Formula & Space group & Case & Functional & Remark & Result \\
\hline
RuSe2 & Pa-3 & Ru vacancy, in the growth that favours it most & r2SCAN with HSE06 band edges & further charges may be stable & energy of formation for net charge -2 with the electron chemical potential at the VBM 3.53 eV \\
MgGeN2 & Cm & C replacing N (CN), site 2a at 0.2 0 0.09, in equilibrium with the phases into which the crystal would decompose & r2SCAN with HSE06 band edges & - & energy of formation for net charge +2 with the electron chemical potential at the VBM 3.94 eV; energy of formation for net charge 0 with the electron chemical potential at the VBM 3.15 eV; energy of formation for net charge -1 with the electron chemical potential at the VBM 4.38 eV \\